Calculated properties

formula & system & theory & remark & result \\
\hline
HN(CH$_{3}$)$_{2}$* → N(CH$_{3}$)$_{2}$* + H* on Si-terminated HfSi(210) (b < c < a) & - & harmonic transition-state theory on r²SCAN+rVV10//rev-vdW-DF2 & the same calculation in rev-vdW-DF2 missed its lab check on barriers & lg(k$_{fwd}$/s⁻¹) at 200 °C 3.0; lg(k$_{fwd}$/s⁻¹) at 300 °C 4.8; lg(k$_{fwd}$/s⁻¹) at 400 °C 6.2; log10 of the site-normalized backward rate constant in s⁻¹ at unit coverages, 300 °C 7.1; log10 of the reaction probability per incident gas molecule at 300 °C 0.0 \\
reaction SiH3OC(CH3)(CHC(CH3)(O))* → SiH2OC(CH3)(CHC(CH3)(O))* + H* on Sc/Si-terminated ScSi(010) (axes c < a < b) & - & harmonic transition-state theory on RPBE//rev-vdW-DF2 & the program warned about an electronic state; a lower, chelated state may have been missed; it probably has a faster way to split & lg(k$_{fwd}$/s⁻¹) at 200 °C 8.8; lg(k$_{fwd}$/s⁻¹) at 300 °C 9.6; lg(k$_{fwd}$/s⁻¹) at 400 °C 10.2 \\
Langmuir–Hinshelwood step cyclo[CCHCHCHCH](a) + O(a) → cyclo[CCCHCHCH](a) + OH(a) over Rh(211) & - & harmonic transition-state theory on r²SCAN+rVV10//rev-vdW-DF2 & the same calculation in rev-vdW-DF2 missed its lab check on barriers; the slab's lower magnetic state isn't used & common logarithm of the rate constant of the forward reaction in s⁻¹ per site, at 200 °C and unit coverages -2.0; common logarithm of the rate constant of the forward reaction in s⁻¹ per site, at 300 °C and unit coverages 0.6; common logarithm of the rate constant of the forward reaction in s⁻¹ per site, at 400 °C and unit coverages 2.5; log10 of the site-normalized backward rate constant in s⁻¹ at unit coverages, 300 °C 1.7 \\
the reaction SiH3N(CH3)2* → N(CH3)2* + SiH3* on Si-terminated hexagonal MoSi2(10-11) & - & harmonic transition-state theory on optB88-vdW//rev-vdW-DF2 & the same calculation in rev-vdW-DF2 missed its lab check on barriers & lg(k$_{fwd}$/s⁻¹) at 200 °C 6.3; lg(k$_{fwd}$/s⁻¹) at 300 °C 7.3; lg(k$_{fwd}$/s⁻¹) at 400 °C 8.0; log10 of the site-normalized backward rate constant in s⁻¹ at unit coverages, 300 °C 1.1; log10 of the reaction probability per incident gas molecule at 300 °C -4.0 \\
MoH$_{2}$ + H → MoH + H$_{2}$ reaction with all species adsorbed on Mo(110) & - & harmonic transition-state theory on rev-vdW-DF2 & this method missed its lab check on barriers; only an estimate, as no saddle converged & common logarithm of the rate constant of the forward reaction in s⁻¹ per site, at 200 °C and unit coverages 1.4; common logarithm of the rate constant of the forward reaction in s⁻¹ per site, at 300 °C and unit coverages 3.6; common logarithm of the rate constant of the forward reaction in s⁻¹ per site, at 400 °C and unit coverages 5.2; log10 of the site-normalized backward rate constant in s⁻¹ at unit coverages, 300 °C 11.8 \\
the reaction CHNH2* → CHNH* + H* on W(110) & - & harmonic transition-state theory on RPBE//rev-vdW-DF2 & - & lg(k$_{fwd}$/s⁻¹) at 200 °C 5.8; lg(k$_{fwd}$/s⁻¹) at 300 °C 7.1; lg(k$_{fwd}$/s⁻¹) at 400 °C 8.0; log10 of the site-normalized backward rate constant in s⁻¹ at unit coverages, 300 °C -3.5 \\
N-N bond scission in adsorbed N$_{2}$ to give 2 N* on Ru(0001) precovered by 11.8 F nm⁻² & 1.02 nm² of surface per periodic cell & harmonic transition-state theory on r²SCAN+rVV10//rev-vdW-DF2 & the same calculation in rev-vdW-DF2 missed its lab check on clean surfaces' barriers & lg(k$_{fwd}$/s⁻¹) at 200 °C -22.5; lg(k$_{fwd}$/s⁻¹) at 300 °C -16.5; lg(k$_{fwd}$/s⁻¹) at 400 °C -12.3; log10 of the site-normalized backward rate constant in s⁻¹ at unit coverages, 300 °C -13.1; log10 of the reactive sticking coefficient at 300 °C, neglecting site blocking by the layer -29.2 \\
bond cleavage in SiCl$_{3}$CH$_{3}$* to yield CH$_{3}$* and SiCl$_{3}$* on the Si-terminated TiSi(210) slab (bulk cell with b < c < a) & - & harmonic transition-state theory on rev-vdW-DF2 & this method missed its lab check on barriers; a lower path, on which other bonds change too, may exist & lg(k$_{fwd}$/s⁻¹) at 200 °C -8.1; lg(k$_{fwd}$/s⁻¹) at 300 °C -4.5; lg(k$_{fwd}$/s⁻¹) at 400 °C -2.0; log10 of the site-normalized backward rate constant in s⁻¹ at unit coverages, 300 °C -9.2; log10 of the reaction probability per incident gas molecule at 300 °C -15.7 \\